Computed values

monoclinic HfO2 (P21/c), Al on Hf's site next to a vacancy of O, charge 0, spin 1/2, on the O site with 3 Hf at a mean 2.08 Å, about C1 symmetry, nucleus: Hf with 6 O at 2.03 to 2.25 Å, 3.41 Å from the atom with the most spin by DFT-HSE06 (remark: hardly checked against measurements for such a metal; the orbital term is left out, and may be large; the isotropic part lacks core polarization) -> isotropic ¹⁷⁷Hf hyperfine coupling a 117 MHz, axial ¹⁷⁷Hf hyperfine coupling b (A∥ = a + 2b) 9.86 MHz